First-principles data

We ran rev-vdW-DF2 on TaC (R3m) and found that its density of states N(E) averaged over approximately EF ± 0.2 eV is 0.348 states/eV per atom and its Fermi velocity averaged over the Fermi surface is 3.193 10⁵ m/s.